Q: What does r²SCAN+rVV10 give for H2 adsorbed on methylated amorphous SiO2 (a model of SiOCH), with 2.8 Si-CH3 and 1.4 OH per nm², carrying the product of O-H* + CoCp(CO)2 → O-Co(CO)2* + CpH (1.45 nm² cell) (remark: one patch of a glass that a learned potential made; the slab may have a lower form)?
A: The closest H···Co contact, H of the molecule to Co of the surface is 1.70 Å, the max. intramolecular H-H elongation (adsorbed vs. gas phase) is 7 % and the net charge of the adsorbed molecule by Bader charge analysis is 0.05 e.

Q: What does r²SCAN+rVV10 give for H2 adsorbed on wurtzite CoO(0001) with 5.7 bridging OH per nm² (a model of cobalt's native oxide), carrying the product of MoO2Cl2 → MoO2Cl* + Cl* (1.40 nm² cell)?
A: The closest H···Co contact, H of the molecule to Co of the surface is 2.95 Å and the net charge of the adsorbed molecule by Bader charge analysis is -0.01 e.

Task: estimate the r²SCAN+rVV10 result for H2O adsorbed on a full inhibitor layer of (dimethylamino)trimethylsilane (bound by SiMe3(NMe2) → SiC5H14N* + ½ H2; 2.0 per nm²) on clean Co(0001) (1.47 nm² cell).
Answer: closest H···Co contact, H of the molecule to Co of the surface 2.70 Å and net charge of the adsorbed molecule by Bader charge analysis -0.08 e